Calculated properties

The (100) surface of MgSiO3 in C2/m (18.5 Å film) was studied in DFT (PBEsol), where its EA equals 3.31 eV.
Within DFT (PBEsol), a (10$\bar{1}$1)-oriented hexagonal lanthanum oxysulphide surface in P$\bar{3}$m1 (12.4 Å film) is found to have an EA of 2.01 eV.
Experiment gives GaSe (phase not stated) an electron affinity of 3.35 eV. A two-dimensional crystal of 3R-gallium monoselenide (2 layers) was studied in PBE+D3(BJ), where its EA equals 3.96 eV.
a (10$\bar{1}$0)-oriented LiNa$_2$F$_3$ surface in P$\bar{3}$m1 (8.2 Å film) was studied in DFT (PBE), where its EA equals 1.68 eV.